Simulation summary

HISS predicts that a slab model of the (110) surface of Ti4IrCu (roughly 8 Å in thickness, outermost Cu sites occupied by Au) has a calculated VBM–CBM gap of 0.00 eV.
PBEsol+D3(BJ) gives BiSb7S12 (Pm) (remark: doubtful: it includes the strain energy of another functional's geometry) an E_mix (ref. Sb2S3 and Bi2S3, both Pnma) of 1.016 meV/atom.